The etch step (*CH2)2(*O)SiF + HF(g) + HF(g) → (*CH2)(*O)SiF2 + *CH3 + HF(g) (HF breaking the Si-C back bond, with a second HF as the proton's relay; CH2 in place of two of the site's O neighbours) on hydroxylated low-cristobalite SiO<sub>2</sub>(101) with 4.9 non-geminal silanols per nm² (lateral cell area of 1.63 nm²) was studied in HSE06-D3(BJ)//r2SCAN+rVV10 (remark: r2SCAN+rVV10 missed its lab check on barriers), where its activation barrier (from the adsorbed state) equals 2.69 eV, its transition-state energy (relative to the separated reactants) equals 1.54 eV and its reverse barrier (from the adsorbed products) equals 2.74 eV.